Simulation summary

| Crystal | Space group | Functional | Result |
|---|---|---|---|
| FeCo₄Pt₃ | Immm, #71 | r2SCAN | states at the Fermi level 0.64 per eV per atom |
| ScAlGe₂ | P4/mmm, #123 | r2SCAN | states at the Fermi level per eV per atom of its element (Sc 3d) 0.58; states at the Fermi level per eV per atom of its element (Al 3p) 0.20; states at the Fermi level per eV per atom of its element (Ge 4s) 0.082; states at the Fermi level per eV per atom of its element (Ge 4p) 0.35 |